DFT results

Formula, Space group, Case, Functional, Remark, Result
Sr2CuO2(CO3), I4/m, -, r2SCAN+U, -, E above hull 19 meV/atom; theoretical density 4.80 g/cm^3
Y2Pt3ZnSi4, P-4m2, -, DFT (r2SCAN), -, average net Bader charge per Y atom 1.79 e; average net Bader charge per Pt atom -2.15 e; average net Bader charge per Zn atom 0.15 e; average net Bader charge per Si atom 0.68 e
La2ZnGa4Al3, P-4m2, -, DFT (r2SCAN), -, average net Bader charge per La atom 1.43 e; average net Bader charge per Zn atom -0.19 e; average net Bader charge per Ga atom -1.45 e; average net Bader charge per Al atom 1.05 e
Sr3Pd4Sb4, Immm, -, r2SCAN+rVV10, -, R(450 nm) 33 %; R(550 nm) 38 %; R(633 nm) 47 %; R(650 nm) 48 %
CrZr3Se8, R-3m, -, r2SCAN+rVV10, "metallic, and in good metals electrons carry most of the heat", "B/G 2.71; longitudinal elastic wave velocity (vl) 3.10 km s⁻¹; speed of sound (transverse waves) 1.54 km s⁻¹; average sound speed v_avg 1.73 km s⁻¹; θ_Debye 176 K; κL,min 0.40 W/mK"
Ag8GaAl4, Amm2, -, DFT (r2SCAN), -, bulk resistivity times mean free path along the axis where the product is largest 22.1 ×10⁻¹⁶ Ω m²
CaRh5Sb2, Immm, Mössbauer signal from 121Sb nuclei, DFT (r2SCAN), -, Sb IS vs. InSb 2.33 mm/s; Sb quadrupole interaction eQV_zz -5.49 mm/s; principal EFG component Vzz at the Sb site 12.5 ×10²¹ V/m²; asymmetry parameter η of the Sb EFG tensor 0.65
KEuFeH6, F-43m, -, DFT (r2SCAN), -, width of the fully spin-polarized energy window below the VBM 1.49 eV; energy of the other spin channel's band edge above the conduction band minimum 0.59 eV
ordered BaCd0.5Zn0.5SbF, P-4m2, -, r2SCAN+rVV10, -, ab-plane hole mass 0.30 m_0
MgCuAuAl, F-43m, -, DFT (r2SCAN), -, density of states at the Fermi level with spin-orbit coupling 0.23 per eV per atom
ordered LaGe0.5Si1.5, Fmmm, -, DFT (r2SCAN), -, interband ε2 at 0.5 eV 51; interband ε2 at 0.75 eV 42; interband ε2 at 1 eV 47; interband ε2 at 1.25 eV 38; interband ε2 at 1.5 eV 27; interband ε2 at 2 eV 15
MgZrCu3, Cmcm, -, DFT (r2SCAN), -, E_form -0.09 eV atom⁻¹